Compound & Method & Magnetic moment per atom [μB per atom] \\
\hline
layered perovskite MgK2F4 & DFT-r2SCAN & 0.00 \\